First-principles data

the dissociation of adsorbed MoOBr into adsorbed MoBr and O on Mo(110) was studied in rev-vdW-DF2 (remark: further bonds break past the saddle), where its molybdenum-oxygen distance in the activated complex (bond being broken) equals 2.90 Å, its modulus of the imaginary harmonic frequency of the transition structure on a rigid slab equals 29 cm^-1, its net adsorbate charge at the transition state from Bader analysis equals -1.42 e and its ZPE(TS) − ZPE(reactant state) equals -0.01 eV.